Ge2O (space group P-3m1) | PBEsol | theoretical bandgap: 0.00 eV
rutile-type osmium dioxide, (001) biaxial strain, ε = +1% | PBE | DOS within ~0.2 eV of E_F: 0.486 states/eV per atom